Simulation summary

Crystal; Symmetry; Case; Method; Remark; Result
Hf3TiCN3; Pmm2, no. 25; with the lattice vectors of Hf3ZrCN3; r2SCAN-L; doubtful: the k-mesh, or the interpolation on it, may be too coarse; density of states within about 0.2 eV of the Fermi level 0.352 states/eV per atom
Nb3Ti2Mo; Amm2, no. 38; -; PBEsol; -; "density of states within about 0.2 eV of the Fermi level 1.606 states/eV per atom; shear modulus (Hill average) 29.98 GPa; Young's modulus (Hill average) 84.84 GPa; Drude plasma energy (mean over directions) 5.268 eV; resistivity times mean free path, ρλ (mean over directions) 6.163 10⁻¹⁶ Ω m²; Poisson's ratio (Hill average) 0.415"
AlMo5; Cmmm, no. 65; -; LDA; -; density of states within about 0.2 eV of the Fermi level 0.659 states/eV per atom
Ti3HfCu2; P4/mmm; -; r²SCAN; -; "density of states within about 0.2 eV of the Fermi level 0.841 states/eV per atom; spin polarisation near the Fermi level -0.03 %; largest spin moment on one atom 0.893 μB; Drude plasma energy (mean over directions) 3.429 eV; Drude plasma energy (in the basal plane) 3.800 eV; Drude plasma energy (along c) 2.526 eV"